Simulation summary

PBE gives TaCaO3 [Pm-3m, No. 221] a mean density of states in a window of roughly ±0.2 eV centred on EF of 0.227 states/eV per atom.
PBEsol predicts that Zr3Cu4Si2 [P-62m] has a theoretical VBM–CBM gap of 0.0 eV.
LDA gives Al3Co [P4/mmm, No. 123] an atomic volume of 14 Å^3/atom.
PBE predicts that ZnCdCo2O4 [Cm, No. 8] (remark: not the ground state) has a magnetic moment of 0.8 μ_B/atom.